| crystal | system | functional | remark | result |
|---|---|---|---|---|
| clean (0001) surface of ruthenium | reaction HfCp(NMe2)3 → Hf(C5H5)(NMe2)2* + NMe2* (HfCp(NMe2)3 = (cyclopentadienyl)tris(dimethylamido)hafnium) at a full inhibitor layer of bis(dimethylamino)dimethylsilane (bound by SiMe2(NMe2)2 → SiC6H17N2* + ½ H2; 1.9 per nm²), simulation cell cross-section 1.57 nm² | r²SCAN+rVV10 | not checked against measurements; an unconfirmed saddle; the inhibitors move aside, over an unknown barrier | E$_{TS}$ relative to the separated reactants 2.14 eV; activation barrier relative to the adsorbed state 2.93 eV; ΔE$_{TS}$ = E$_{TS}$(with inhibitor) − E$_{TS}$(without inhibitor), best site on each surface 4.62 eV |
| OH-terminated amorphous Al$_{2}$O$_{3}$ (7.2 OH nm⁻²) | reaction [C2H3O2]* + AlMe2(OiPr) → Me* + [C2H3O2]AlMe(OiPr)* (AlMe2(OiPr) = isopropoxodimethylaluminium) at a full inhibitor layer of acetic acid (bound by AcOH + OH* → C2H3O2* + H2O; 5.4 per nm²), less one molecule per cell,, simulation cell cross-section 1.11 nm² | optB88-vdW//r²SCAN+rVV10 | not checked against measurements; an unconfirmed saddle; one patch of a glass that a learned potential made; the reference layer relaxed to a lower form; the slab has a lower form | E$_{TS}$ relative to the separated reactants 0.24 eV; activation barrier relative to the adsorbed state 1.93 eV |
| methyl-terminated amorphous SiO$_{2}$ with residual OH (2.8 Si-CH$_{3}$ and 1.4 OH per nm²), a model of SiOCH | reaction O-[C3H9Si]* + Si2Cl6 → O-Si(SiCl3)Cl2* + [C3H9Si]Cl at a full inhibitor layer of (dimethylamino)trimethylsilane (bound by SiMe3(NMe2) + H* → SiC3H9* + C2H7N; 0.7 per nm²), simulation cell cross-section 1.45 nm² | HSE06-D3(BJ)//r²SCAN+rVV10 | not checked against measurements; an unconfirmed saddle; one patch of a glass that a learned potential made; the slab may have a lower form | E$_{TS}$ relative to the separated reactants 1.89 eV; activation barrier relative to the adsorbed state 2.57 eV |
| OH-terminated amorphous HfO$_{2}$ (6.7 OH nm⁻²) | reaction Ta(NMe2)5 → Ta(NMe2)4* + NMe2* (with one of the surface's OH pulled off it and onto the Ta, so that the unit has no bond to the surface; Ta(NMe2)5 = pentakis(dimethylamido)tantalum), simulation cell cross-section 1.19 nm² | ωB97M-V//r²SCAN+rVV10 | r2SCAN+rVV10 missed its lab check on barriers; one patch of a glass that a learned potential made | E$_{TS}$ relative to the separated reactants -0.42 eV |
| bare W(110) | reaction HfCl4 → HfCl3* + Cl* at a full inhibitor layer of acetylacetone (enol) (bound by Hacac → C5H7O2* + ½ H2; 2.7 per nm²), less one molecule per cell,, 1.48 nm² cell | r²SCAN+rVV10 | not checked against measurements | E$_{TS}$ relative to the separated reactants -2.88 eV; activation barrier relative to the adsorbed state 0.11 eV; ΔE$_{TS}$ = E$_{TS}$(with inhibitor) − E$_{TS}$(without inhibitor), best site on each surface 0.14 eV; E(adsorbed products) − E(separated reactants) -2.96 eV |
| amorphous Si3N4 with 4.3 NH2 and 4.3 NH per nm² | reaction [C5H7O2]* + HfCl4 → Cl* + [C5H7O2]HfCl3 at a full inhibitor layer of acetylacetone (enol) (bound by Hacac + NH2* → C5H7O2* + NH3; 3.4 per nm²), 1.16 nm² cell | r²SCAN+rVV10 | not checked against measurements; its edge-sharing tetrahedra may be unusually reactive; one patch of a glass that a learned potential made; the slab has a lower form | E$_{TS}$ relative to the separated reactants 1.73 eV; activation barrier relative to the adsorbed state 3.20 eV; E(adsorbed products) − E(separated reactants) -1.87 eV; net reaction energy with reactants and products at infinite separation -0.54 eV |